Ca2Mg3Cd (space group P63/mmc) by r2SCAN → real part ε1 of the complex permittivity for 633 nm light -16, imaginary relative permittivity (2nk) at 633 nm 9.2
CsTlI4 (space group P21/c) by r2SCAN+rVV10 → formation enthalpy -0.9 eV/atom
Sc3Ni2Cu (space group P4/mmm) by r2SCAN → average volume per atom 16 Å3/atom
ordered Sn0.5Ge0.5Cl2 (space group C2/m) by r2SCAN+rVV10 → E above hull 102 meV/atom, atomisation energy per atom 3.12 eV/atom, mass per unit volume 3.38 g/cm3, heat of formation with spin-orbit effects included -0.982 eV/atom
CaLaGa3OS6 (space group P21) by r2SCAN → valence-band separation Ev1 − Ev2 0.00 eV
C18H18O2 (space group P-1) by HSE06 → theoretical minimum vertical gap between the valence and conduction bands 4.43 eV, theoretical band gap with SOC 4.43 eV
LiMnF4 (space group P21/c) by r2SCAN+U → 3d-projected electron count per Mn site in the occupied bands 4.7, occupied Mn 3d band centre relative to the VBM -3.70 eV, 2p-projected electron count per F site in the occupied bands 5.7, occupied F 2p band centre relative to the VBM -3.81 eV
Y8AgGe3Te4 (space group R-3m) by r2SCAN+rVV10 → minimum Y–Ge interatomic distance 2.89 angstrom, minimum Y–Ag interatomic distance 2.98 angstrom, minimum Y–Te interatomic distance 3.06 angstrom
Pd7Au5 (space group C2/m) by r2SCAN → average volume per atom 16 Å3/atom
Mg2VRh3 (space group Cmmm) by r2SCAN → CIELAB lightness L* 81, a* coordinate in CIELAB color space 1, b* value -4, C*ab 4
Pd6GeAs2 (space group P-62m) by r2SCAN → R at λ = 450 nm 53 %, R at λ = 550 nm 58 %, R at λ = 633 nm 59 %, R at λ = 650 nm 58 %
SrZn2SnSi (space group I4mm) by r2SCAN → average volume per atom 22 Å3/atom
B2 ScAl by r2SCAN → density of states at the Fermi level 0.36 per eV per atom
Y3AuGa3Ge2 (space group P-62m) by r2SCAN → average interband ε₂ between 800 and 2500 nm 36
CsIn(CO3)2 (space group R-3) by r2SCAN → minimum C–O interatomic distance 1.29 angstrom, minimum In–O interatomic distance 2.16 angstrom, minimum Cs–O interatomic distance 3.05 angstrom
TiCr2Co9 (space group R3m) by r2SCAN → on-site magnetic moment m_Ti -0.58 Bohr magnetons
AgPuSe2 (space group P-421m) by r2SCAN+rVV10 shifted to the HSE06 gap → theoretical absorption onset relative to the band gap 0.13 eV, absorption threshold for vertical transitions at α = 10 μm⁻¹ 2.10 eV, direct absorption coefficient at 589 nm 10 per μm, ideal solar cell efficiency for a 0.5 μm thick absorber with direct absorption only 25.5 %
Rb5CuO2Te (space group P4/mmm) by r2SCAN+rVV10 → formation enthalpy -1.2 eV/atom
C5H5NIBr (space group P-1) by r2SCAN+rVV10 → 5p-projected electron count per I site in the occupied bands 5.7, occupied I 5p band centre relative to the VBM -0.34 eV, 4p-projected electron count per Br site in the occupied bands 5.0, occupied Br 4p band centre relative to the VBM -3.01 eV
Y4SbSe3 (space group I4/mmm) by r2SCAN+rVV10 → Drude plasma energy ħΩ_p 5.21 eV, root mean square (RMS) electron velocity on the Fermi surface 7.62 ×10⁵ m/s, ρλ 14.5 ×10⁻¹⁶ Ω m², ωp,min 4.80 eV, plasma frequency along the direction where it is highest 5.40 eV, figure of merit ρλ along the optimal transport axis 13.7 ×10⁻¹⁶ Ω m²
RbPHS3 (space group C2/m) by r2SCAN shifted to the HSE06 gap → absorption threshold for vertical transitions at α = 1 μm⁻¹ 4.03 eV, theoretical absorption onset relative to the band gap 0.67 eV, absorption threshold for vertical transitions at α = 10 μm⁻¹ 4.37 eV, direct absorption coefficient at 589 nm 0.00 per μm, ideal solar cell efficiency for a 0.5 μm thick absorber with direct absorption only 0.1 %
La2NiGeN (space group P21/m) by r2SCAN → 4s-projected electron count per Ge site in the occupied bands 1.4, centroid of the occupied Ge 4s PDOS (EF = 0) -8.12 eV, 4p-projected electron count per Ge site in the occupied bands 3.1, centroid of the occupied Ge 4p PDOS (EF = 0) -1.74 eV, 2p-projected electron count per N site in the occupied bands 4.0, centroid of the occupied N 2p PDOS (EF = 0) -3.23 eV
CeInOS2 (space group P4/nmm) by r2SCAN → saturation magnetisation μ_0M_s 0.086 T, spin polarisation at the Fermi level 77 %
GaSnSe3 (space group Cmc21), 119Sn Mössbauer spectrum by r2SCAN+rVV10 → isomeric shift of Sn referred to CaSnO3 or SnO2 2.72 mm/s, Sn quadrupole splitting -0.14 mm/s, EFG Vzz (Sn) 1.63 ×10²¹ V/m², η of the EFG at Sn 0.07